First-principles data

With r2SCAN, we obtain for N_O with added F near the a-Al2O3/a-InGaZnO4 interface (d_int = 6.5 Å (in a-InGaZnO4, from interface #1)) (remark: one site in one model; includes a wider rearrangement of the stack; not checked against measurements) a binding energy (positive if bound) relative to a free F atom (charge +2 before and after) of 4.12 eV.

Calculations on the aqueous wet-etch step in which HF breaks the Si-Br bond of Si(SiH3)3-Br (a cluster model for silicon previously etched with a halogen) (1 M etchant, 3 more waters treated explicitly, associative channel) with LC-ωPBE-D3(BJ)/SMD//B3LYP-D4 (remark: this method missed its lab check; no saddle was found, so a constrained structure stands in for it) yield a Gibbs energy of the second transition state relative to the separated reactants (Si-Br breaks, 25 °C) of 4.6 kJ/mol.

Calculations on Zn_Ti substitutional defect in amorphous Ti35Al15N50 (averaged over the different sites) with r2SCAN (remark: not checked against measurements; a learned potential made the glass; other atoms move most in some hops; only 2 sites gave a value; sites were chosen for an easy hop of the host's atom) yield a barrier to hop into a neighbouring Ti vacancy of 0.57 eV.

With LAK on r2SCAN geometries, we obtain for a Ga atom (bonded to 5 O at 1.91 to 2.03 Å) in amorphous indium gallium oxide with an atomic In:Ga ratio of 2:1 (quenched structure 4, no defects) (remark: such values missed their lab check; a learned potential made the glass) a quadrupole coupling C_Q of ⁷¹Ga of 13.2 MHz.

With r2SCAN with HSE06 band edges, we obtain for aluminum-site niobium (Nb_Al) in InAl3P4 (#215) (alloy with an ordered atomic arrangement) a zero phonon line (electron capture at charge +1) of 1.29 eV, a relaxation energy (electron capture at charge +1) of 0.13 eV, a mean phonon energy (electron capture at charge +1) of 38 meV, a lower bound on the Huang Rhys factor (electron capture at charge +1) of 3.5, a classical barrier to nonradiative capture (electron capture at charge +1) of 2.49 eV and an emission width at 300 K (electron capture at charge +1) of 0.21 eV.

Calculations on Hf on Ga's site next to a vacancy of Ga in β-Ga2O3 (C2/m) (on the Ga site with 4 O neighbours at a mean 1.84 Å and the Ga site with 4 O neighbours at a mean 1.84 Å, net spin 2 μB at charge +2 and 1 μB at charge +1) with HSE06 (remark: one charge is never the lowest (negative U); the pair isn't bound at some charges; such energies were too low in their lab check) yield a vertical emission energy if radiative (electron capture at charge +2) of 0.42 eV.

Calculations on a surface O atom (bonded to Si, and to Zn of the adsorbate; 0.4 Å below the adsorbate-free surface's top heavy atom) beside the adsorbed product of the step O-ZnCl* + Sb(SiMe3)3 → O-Zn(Sb(SiMe3)2)* + SiMe3Cl (earlier: ZnCl2 binds at O-H and loses Cl as HCl) on α-cristobalite SiO2(101) with 4.9 single silanols per nm² (coverage 0.61 per nm²) with r2SCAN ΔSCF on r2SCAN+rVV10 geometries (remark: its lab check passed, but had no case like this; the product may have lower forms) yield an initial-state part of the O 1s shift (relative to the substrate's own line) of -0.96 eV.

With PBE0-D3(BJ)//ωB97X-D3(BJ), we obtain for the gas-phase dissociation Cu(nacnac)(NCMe) → Cu(nacnac) + MeCN (NCMe: acetonitrile, nacnac: N,N'-dimethyl-2,4-pentanediiminato) (remark: not checked against measurements) a bond dissociation energy at 0 K of 0.98 eV.

Calculations on the dissociation of adsorbed CH3CH(CH3)OH to adsorbed CH3CH(CH2)OH and H on Mo(110) with 2.3 preadsorbed acetylacetonate ligands per nm² (1.75 nm² cell, acac: acetylacetonate) with harmonic transition-state theory on rev-vdW-DF2 (remark: this method missed its lab check on clean surfaces' barriers; the layer has a lower arrangement that the search missed; any barrier to entering the layer is left out; may be too fast, as any rise to the separated fragments isn't counted) yield a log10 of the reaction probability per collision from the gas (300 °C, if the layer doesn't block it) of -5.9.

With DD-RSH-CAM, we obtain for an interstitial ruthenium atom (Ru_i) in GaAl3P4 (#215) (alloy with an ordered atomic arrangement) (remark: a lower state may be missing; less sure for a partly filled d or f shell; this method missed its lab check) a transition level above valence band (+2/+1) of 0.75 eV, a transition level below conduction band (+2/+1) of 1.71 eV, a transition level above valence band (+1/0) of 1.28 eV and a transition level below conduction band (+1/0) of 1.18 eV.

Calculations on an O atom (bonded to 2 In and 1 Ga; 1.82 Å from the defect) at interstitial H (charge +1; as a hydroxyl; nearest metals Zn at 2.4 Å, Zn at 2.4 Å, In at 2.7 Å, In at 2.9 Å and Ga at 3.0 Å) in In-Ga-Zn oxide (amorphous, 3:1:1 metal atomic ratio) with LAK on r2SCAN geometries (remark: such values missed their lab check; a learned potential made the glass) yield a quadrupole coupling C_Q of ¹⁷O of 3.39 MHz.

Calculations on monoclinic (P21/c) Hf0.5Zr0.5O2 with Ba on 6.25% of the cation sites and Nb on 12.5% of the cation sites (stress-free, one quasi-random Hf13Zr13Nb4Ba2O64 cell) with r2SCAN+rVV10 (remark: not checked against measurements; the monoclinic phase is strongly distorted) yield a shortest edge of the pseudocubic cell of 5.151 Å, a middle edge of the pseudocubic cell of 5.194 Å and a longest edge of the pseudocubic cell of 5.423 Å.

With RPBE//r2SCAN+rVV10, we obtain for the reaction Ga(C2H5)2* → GaC2H5* + H* + C2H4(g) (β-hydride elimination; the group's β H atom goes to a surface Ga atom that is three or more bonds from its site) at two bonded surface atoms (Ga-H and As-Ga(C2H5)2) on otherwise clean GaAs(110) surface (in-plane supercell area 1.35 nm²) (remark: not checked against measurements) an activation barrier of 1.39 eV, a reverse barrier (from the adsorbed products) of 0.62 eV and an overall barrier (largest rise from any state to a later one, desorption included) of 1.39 eV.

Calculations on an O atom (bonded to 3 Ga; 3.82 Å from the defect) at an O vacancy holding one H (charge -1; as H on metal; the missing O was bonded to 2 Ga and 1 Zn; nearest metals Ga at 1.3 Å, Ga at 1.7 Å, Zn at 2.1 Å, Ga at 3.0 Å and Ga at 3.5 Å) in In-Ga-Zn oxide (amorphous, 1:4:1 metal atomic ratio) with LAK on r2SCAN geometries (remark: such values missed their lab check; a learned potential made the glass; metals trap two of the electrons, and in HSE06 such forms are almost never as stable as charge +1) yield a quadrupole coupling C_Q of ¹⁷O of 6.16 MHz.

With optB88-vdW//rev-vdW-DF2, we obtain for the reaction TaCp(NH)* → TaCpN* + H* on N-terminated ε-TaN(10-11) (remark: the same calculation in rev-vdW-DF2 missed its lab check; the barrier may be too low, as DFT didn't follow the whole path) an activation barrier from the adsorbed reactant of 0.71 eV.

Calculations on H interstitial adjacent to the Ga-terminated GaAs(001)/HfO2 interface (2.5 Å into the GaAs from interface 2, the lower cation-terminated (001) face of GaAs against HfO2, bonded to 1 As at charge +1, bonded to 1 Ga at charge -1, Fermi level at the VBM of GaAs, against H2 molecules) with HISS (remark: one site in one model; not checked against measurements) yield a formation energy (charge +1) of 0.41 eV, a formation energy (charge 0) of 1.81 eV and a formation energy (charge -1) of 2.30 eV.

Calculations on the etch step (*N)3SiF + HF(g) → (*N)2SiF2 + *NH (HF breaking the Si-N back bond) on β-Si3N4(10-10) with 4.5 NH2 and 4.5 NH per nm² (1.32 nm² cell) with rev-vdW-DF2//r2SCAN+rVV10 (remark: r2SCAN+rVV10 missed its lab check on barriers; a higher saddle may lie on the way) yield an activation barrier (from the adsorbed state) of 1.79 eV, a transition-state energy (relative to the separated reactants) of 0.86 eV and a reverse barrier of 1.23 eV.

Calculations on a Ga atom (bonded to 5 O at 1.88 to 2.05 Å; 2.4 Å from the defect's centre; 2.6 Å into the amorphous InGaZnO4 from the interface) at an O vacancy (charge +2; 0.9 Å into the amorphous InGaZnO4 from the interface) in a stack of amorphous HfO2 on amorphous InGaZnO4 with HSE06 ΔSCF (remark: atoms' shifts narrowly missed their lab check; one small model of the interface; includes a wider rearrangement of the stack) yield a core-level Ga 2p binding-energy shift (relative to the mean line inside the amorphous InGaZnO4 without the defect) of 0.42 eV.

With B2GP-PLYP-D3(BJ)//ωB97X-D3(BJ), we obtain for the gas-phase ion-pair formation e⁻ + CoCp(thf) → Co(thf)⁺ + Cp⁻ + e⁻ (thf: tetrahydrofuran) (remark: not checked against measurements) a thermochemical threshold energy at 0 K of 7.32 eV.

Calculations on the reaction SiF3N(CH3)2* → SiF2N(CH3)2* + F* on Si-terminated tetragonal WSi2(112) with harmonic transition-state theory on r2SCAN+rVV10//rev-vdW-DF2 (remark: the same calculation in rev-vdW-DF2 missed its lab check on barriers; the saddle has no imaginary mode on a rigid slab) yield a log10 of the reaction probability per collision from the gas (300 °C) of -2.5.

With RPBE//rev-vdW-DF2, we obtain for the reaction Ru(CH2CHCHCH2)(PhEt)* + O* → Ru(CH2CHCHCH)(PhEt)* + OH* on Ru(0001) precovered with 5.0 O per nm² (1.59 nm² cell, PhEt: ethylbenzene) (remark: a pose with a barely broken bond is lower; an adsorbed state may be short-lived) an activation barrier from the separately adsorbed reactants of 1.34 eV.

Calculations on a surface Ti atom (bonded to H and 8 Si; level with the adsorbate-free surface's top heavy atom) beside intact adsorbed SiH(NMe2)3 on bare C54-TiSi2(001) (coverage 0.64 per nm²) with r2SCAN ΔSCF on r2SCAN+rVV10 geometries (remark: its lab check passed, but had no case like this; the thin slab distorts; the surface is metastable, as it has a lower form; its calibration, in a metal, may not carry over) yield a core-level Ti 2p3/2 binding energy (from the Fermi level, calibrated to one measured line) of 453.82 eV.

Calculations on H2(a) → 2 H(a) over Ir(211) predosed with H to 9.1 atoms/nm² (slab cell with a surface area of 1.09 nm²) with r2SCAN+rVV10//rev-vdW-DF2 (remark: not checked against measurements) yield a reaction energy (each species adsorbed separately) of -1.10 eV.

With r2SCAN, we obtain for Mn diffusion along the Σ27 (115)[1-10] symmetric tilt grain boundary in fcc Cu (remark: this method missed its lab check; may depend on the cell's width) an activation energy in the easiest direction minus the bulk's of -0.36 eV and an activation energy in the easiest direction minus the bulk's, plus the segregation energy of -0.65 eV.

Calculations on Nb on Hf's site next to Si on Hf's site in monoclinic HfO2 (P21/c) (net spin 1 μB at charge +2 and 0 μB at charge +1) with r2SCAN (remark: the same atoms are lower as another defect; one charge would lose its carrier to a band; the host itself traps this carrier about as well; this method missed its lab check) yield a transition level above valence band (+2/+1) of -0.13 eV and a transition level below conduction band (+2/+1) of 4.72 eV.

Calculations on the Ge(OH)F2-OSiH3 + HF2⁻ reaction (aqueous, Ge-O cleavage, SiGe oxide cluster model) (3 additional explicit water molecules, 1 M etchant, associative pathway, not the lowest path found) with ωB97M-V/SMD//B3LYP-D4 (remark: this method missed its lab check; rough, as a constrained structure stands in for a saddle) yield a Gibbs energy barrier at 25 °C (largest rise from the reactants or any minimum reached first) of 38.7 kJ/mol.

Calculations on the gas-phase MoI4···SiCl4 adduct formed prior to ligand exchange to MoClI3 and SiCl3I (multiplicity = 3) with r2SCAN-D4//ωB97X-D3(BJ) (remark: not checked against measurements) yield an enthalpy at 298 K relative to the separated reactants of -6.6 kJ/mol.

Calculations on the arsenic–magnesium complex (As_Si–Mg_Si) in 4H-silicon carbide (#186) (4H polytype, charge 0, spin 1/2, on the quasi-cubic site of Si and the quasi-cubic site of Si, about C1 symmetry, nucleus: Si with 4 C at 1.85 to 1.89 Å, 1.85 Å from the atom with the most spin, the lower in isotropic coupling's size of 2 such) with HSE06 yield a net spin on the atom (in its Voronoi cell) of 0.003 electrons, a net s spin on the atom (in its PAW sphere) of -0.003 electrons, a net p spin on the atom (in its PAW sphere) of -0.007 electrons and a net d spin on the atom (in its PAW sphere) of 0.010 electrons.

With r2SCAN, we obtain for an extra Ni atom in borosilicate glass with four B to 15 Si (charge +2, mean over cells' lowest sites) (remark: this method missed its lab check; the glass is a bond-switching model) a distance from Ni to its nearest atom of 2.00 Å.

Calculations on an O atom (bonded to 2 Ga and 2 Zn; 2.65 Å from the defect) at an O vacancy (charge +2; the missing O was bonded to 1 Ga and 3 Zn; nearest metals Zn at 2.3 Å, Zn at 2.4 Å, Zn at 2.7 Å, Ga at 3.0 Å and Ga at 3.5 Å) in amorphous gallium zinc oxide with an atomic Ga:Zn ratio of 1:2 with r2SCAN (remark: not checked against measurements; a learned potential made the glass; without the cell's charged background, about 0.2 eV higher per unit of positive charge; with the core hole its sign may differ) yield an initial-state O 1s binding-energy shift (relative to its element's mean in the defect-free film) of 0.91 eV and an initial-state O 1s binding-energy shift (relative to the same atom without the defect) of 0.17 eV.

Calculations on a surface Ti atom (bonded to 5 N and H; 0.2 Å below the adsorbate-free surface's top heavy atom) beside the adsorbed product of the step Ta(NtBu)(NEt2)3 → Ta(NtBu)(NEt2)2* + NEt2* on bare, unpassivated (100) TiN (areal coverage of 0.86 per square nanometer) with r2SCAN on r2SCAN+rVV10 geometries (remark: the product may have lower forms) yield a Bader charge of Ti (ground state) of 1.79 e and a Bader charge of Ti (with the core hole, counting its charge) of 1.42 e.

With HSE06 on r2SCAN geometries, we obtain for a Ga atom (bonded to 5 O; 3.47 Å from the defect) at interstitial H (charge +1; as a hydroxyl; nearest metals Zn at 2.3 Å, Zn at 2.5 Å, Zn at 2.5 Å, Zn at 2.6 Å and Ga at 2.8 Å) in In-Ga-Zn oxide (amorphous, 2:1:3 metal atomic ratio) (remark: such values missed their lab check; a learned potential made the glass) a quadrupole coupling C_Q of ⁷¹Ga of 19.7 MHz.